- ferrous dititanate (space group Cmcm), neutral vacant iron site, Fe-rich: r2SCAN+U defect formation energy 1.9 eV
- CaCu2Sn2 (space group P4/nmm), (104) surface: DFT-r2SCAN surface energy 0.9 J m-2
- Al1 Re2 (space group I4/mmm): DFT-r2SCAN bulk modulus 275 GPa
- Ag2 Hg1 S2 Si1 Te2 (space group C2): a fit to the RPA's screening (on r2SCAN's bands) range-separation parameter μ 1.22 Å⁻¹
- Cd3 S4 Te1 Zn2 (space group Imm2): NEVPT2 Co²⁺ ⁴A_2 → ⁴T_1(F) transition energy 0.741 eV, Co²⁺ ⁴T_1(P) band position 2.29 eV
- Mg4Ti5MoO16 (space group P1): DFT-HSE06 theoretical band gap 2.2 eV
- La2 Ni1 O4(100) surface (space group P4_2/ncm): the study of adsorption in HSE06 (starting from r2SCAN's structures) OH adsorption energy (HSE06) 0.14 eV
- Ga1 In3 O6 (space group Ia-3), interstitial zinc atom: a hydrogen-like model (on r2SCAN's band mass) (remark: a hydrogen-like estimate) donor level below the CBM 0.02 eV, ionisation energy of the defect's deepest level with respect to the closer band edge 0.09 eV